With ωB97M-V/SMD//B3LYP-D4 with no outer waters, we obtain for [Mo(NH2OH)(H2O)5]3+ in water (octahedral, quartet, ligand bound by 1 O on N, protonated at amine N; ligand, in any protonation state: hydroxylamine) a Wiberg bond order from Mo to the ligand's O on N of 0.57, a min. Mo–O(aqua) Wiberg bond order (WBO) of 0.32 and a max. WBI(Mo–OH2) of 0.36.